DFT results

At the r2SCAN+rVV10 level, a free-standing (001) slab of tetragonal (P42/nmc) Hf0.5Zr0.5O2 with 6 cation layers (indexed on a 3.6 × 3.6 × 5.2 Å cell, Hf and Zr in alternate planes, with 4 H2O taken up on each face per 26 Å² cell) (remark: not checked against measurements; it may have no barrier to the lower form; only metastable) shows a surface stress f along the 5.06 Å cell axis (f > 0 for tension) of -0.98 N/m, a surface stress perpendicular to the 5.06 Å cell edge (tensile positive) of -1.07 N/m and an absolute value of the shear surface stress τxy with x parallel to the 5.06 Å lattice vector of 1.38 N/m.